When the Cr(C) defect in cubic diamond (carbon) (charge -1, spin 1/2, about D2d symmetry, nucleus: C with 4 C at 1.50 to 1.56 Å, 2.56 Å from the atom with the most spin, mean of 4 alike) is calculated with DD-PBE0 on HSE06 geometries, the isotropic ¹³C hyperfine coupling a is 31.4 MHz, the axial ¹³C hyperfine coupling b (A∥ = a + 2b) is 2.07 MHz and the net spin on the atom (in its Voronoi cell) is 0.015 electrons.